Calculated properties

| Compound | Space group | Method | Remark | K_0 [GPa] |
|---|---|---|---|---|
| AlKSbH | R3m, #160 | PBEsol+D4 | - | 29 |
| Ge2O3 | R-3 | rVV10 | - | 49 |
| Nb2SrO6 | C2/m, #12 | DFT (PBEsol) | - | 95 |
| In3GaAl2P6 | Pmm2 | DFT (PBEsol) | - | 76 |
| Cu3Ti | Fm-3m, #225 | MACE-MPA-0 (machine-learned potential) | - | 143 |
| In4PdNi3 | Im-3m, #229 | PET-OMAD-S (machine-learned potential) | - | 127 |
| Al3GaSc4N8 | R3m, #160 | PET-MAD-S 1.6 (machine-learned potential) | - | 231 |
| CsNaTe | P-6m2 | hybrid DFT (HSE06) | - | 14 |
| Sn4Sc7Zr | I-42m, #121 | DFT (PBEsol) | - | 75 |
| NiYSiN | P4/nmm, #129 | DFT (r2SCAN) | - | 163 |
| Mg3BaTe4 | Pm-3m, #221 | DFT (PBEsol) | - | 41 |
| PdMgO3 | P6322, #182 | SevenNet-l3i5 (machine-learned potential) | - | 101 |
| Hf3Zr2TiAu3Cu3 | Cmm2 | DFT (PBEsol) | doubtful: it relaxed to a cell whose proportions differ from the given one's by over 8% | 145 |
| SbRuO3 | R3c, #161 | DFT (PBEsol) | - | 164 |
| antiperovskite Li3OBr | Pm-3m, #221 | DFT (PBEsol) | - | 53 |
| Ag4AuZr | P6/mmm, #191 | DFT (PBEsol) | - | 130 |
| SnAuCo | I4/mmm, #139 | MACE-MPA-0 (machine-learned potential) | - | 92 |
| NiLi5 | P-62m, #189 | MACE-MPA-0 (machine-learned potential) | - | 27 |
| PtK2Te2 | Cmc21, #36 | SevenNet-0 (machine-learned potential) | - | 19 |
| MgHg3Zn2S2Se4 | P1 | PET-OMat-S+D3(BJ) (machine-learned potential) | - | 55 |
| LaRu2Si2N | I4/mmm | DFT (PBEsol) | - | 183 |
| Pd3CaSr2Si6 | C2/m, #12 | DFT (PBEsol) | - | 81 |
| AuLuSi | P63mc, #186 | MACE-MPA-0 (machine-learned potential) | - | 97 |
| Ca3S2Se | Immm, #71 | DFT (r2SCAN) | - | 58 |